According to r2SCAN+rVV10, Sb substituting for Ge in CaGe2P2 (R-3m) (1 in 14) has an energy of substitution of 0.92 eV.
According to HSE12s+SOC, a (100)-oriented NbMoO4 surface (I-4m2) (7.9 Å thick layer) has a calculated bandgap energy of 0.00 eV.
At the PBE0 level, Al2Te2S3 (C2/m) shows a calculated bandgap energy of 1.88 eV.
According to HSE06 hybrid DFT, a (110)-oriented MgScPtAu surface (F-43m) (11.5 Å thick layer) has an electron work function of 3.91 eV.